compound, space group, theory, average volume per atom [Å³/atom]
Sr2CuGa3Al4, P-4m2, r2SCAN, 20.5
Rb2TlPuO6, #139, r2SCAN, 16.6
C14H8F12FeP2, #15, r2SCAN+rVV10, 10.9
CrTaO4 (chromium(III) tantalate), #65, r2SCAN+U, 10.9
Sr2ScHfO6, #12, r2SCAN, 13.7
Sr4CuRu3O12, #229, r2SCAN, 12.2
CuZnRhF6, #102, r2SCAN, 12.0
Li2CaNpBr8, #2, r2SCAN+rVV10, 30.6
Nb4InC2As, #187, r2SCAN, 15.1
MnNi2Au, #139, r2SCAN, 13.1
MnSn3(PO4)4, #6, r2SCAN+U, 13.1
Sr2CaTi3O9, P4/mmm, r2SCAN, 11.8
LiAgPu2Se4, P2/m, r2SCAN, 24.7
CsGa2Bi2, #139, r2SCAN+rVV10, 34.1
Cs2TeF6, #164, r2SCAN, 20.2
KNpCl5, C2/c, r2SCAN+rVV10, 31.0
Be2NpI8, #12, r2SCAN+rVV10, 38.0
CaMgCu4, F-43m, r2SCAN, 15.5
MnPdPt2, #123, r2SCAN, 14.9
Ni8GaP2, P-1, r2SCAN, 10.9
CuMnSb2Se5, #36, r2SCAN+rVV10, 23.9
Mn6Ga5Al, #65, r2SCAN, 14.1
Ca3Ag2Sn2P4, #164, r2SCAN+rVV10, 23.4
CsAuSe2, Cmcm, r2SCAN+rVV10, 40.5